* Rb2PdH6 (Fm-3m): r²SCAN+rVV10 net magnetic moment μ 0.0 μ_B/atom
* orthorhombic BaSi2O2N2 (Cmc2_1, no. 36): hybrid DFT (HSE06) calculated energy gap 4.5 eV; vs experimental value: BaSi2O2N2 (phase not stated): band gap 6.6 eV
* tetragonal MgNaP (P4/nmm, no. 129): DFT (PBE) V/N 22 Å3/atom
* MgZn3S4 (P-43m): DD-RSH-CAM with spin-orbit coupling calculated smallest vertical gap relative to the band gap E_g, both from DD-RSH-CAM 0.00 eV
* monoclinic CdAg2Se2 (P2_1, no. 4): r²SCAN+rVV10 ρ_calc 7.02 g/cm^3, cohesive energy 2.95 eV atom⁻¹, density of states at the Fermi energy 0.01 per eV per atom
* orthorhombic Ag2Se (Cmcm, no. 63): hybrid DFT (HSE06) calculated energy gap 0.0 eV; vs experimental value: Ag2Se (P212121): band gap 0.07 eV (approximate)
* B2 AgSc: DFT (r2SCAN) modulus of rigidity 34 GPa, modulus of elasticity 90 GPa
* rhombohedral CrNiF6 (R-3, no. 148): r²SCAN+U+rVV10 largest atom-resolved magnetic moment 1.76 Bohr magnetons, volume magnetization μ_0M 0.00 T, energy change from FM to the most stable non-FM ordering -19 meV per magnetic atom
* orthorhombic ZnRh2Nb (Pmmn, no. 59), no spin: DFT (r2SCAN) V/N 15 Å3/atom
* triclinic Co2CuCsO6 (P-1, no. 2): DFT (r2SCAN) enthalpy of formation -1.1 eV atom⁻¹
* Lu2GeO (P4/nmm): hybrid DFT (HSE06) net magnetic moment μ 0.0 μ_B/atom
* K2ZnSiTe4 (I-4): DFT (r2SCAN) net magnetic moment μ 0.0 μ_B/atom
* orthorhombic ThSe2 (Pnma, no. 62): HSEsol enthalpy of formation -2.0 eV atom⁻¹
* ThAgSi (P-6m2): DFT (r2SCAN) enthalpy of formation -0.5 eV atom⁻¹
* tetragonal HfCrF6 (I4/mmm, no. 139): hybrid DFT (HSE06) calculated smallest direct gap 3.98 eV
* Rh3H8 (I4/mmm): DFT (r2SCAN) ρ_calc 7.17 g/cm^3, E_hull (compound itself excluded from the hull) -31 meV per atom, cohesive energy 3.21 eV atom⁻¹, density of states at the Fermi energy 0.13 per eV per atom
* triclinic NiCs4O2Br3 (P-1, no. 2): r²SCAN+U calculated energy gap 2.0 eV
* cubic AlRh3C (Pm-3m, no. 221): DFT (r2SCAN) net magnetic moment μ 0.0 μ_B/atom
* rhombohedral V3Co3S8 (R-3m, no. 166): DFT (r2SCAN) net magnetic moment μ 0.0 μ_B/atom
* tetragonal Sn4OsCa (I4/mcm, no. 140): DFT (r2SCAN) calculated energy gap 0.0 eV
* cubic VCo8S8 (Fm-3m, no. 225): DFT (PBEsol) V/N 14 Å3/atom
* orthorhombic InBr (Cmcm, no. 63): AFQMC on cohesion (with the RPA's size correction) E_coh (AFQMC) 2.83 eV atom⁻¹, proportion of the cohesion energy arising from correlation effects 45 %
* Ni3Ta2Si Laves phase: DFT (PBE) ρ_calc 11.99 g/cm^3, cohesive energy 6.32 eV atom⁻¹, density of states at the Fermi energy 1.35 per eV per atom
* Li2MnTe2 (P-3m1): r²SCAN+rVV10 ρ_calc 4.64 g/cm^3, cohesive energy 3.20 eV atom⁻¹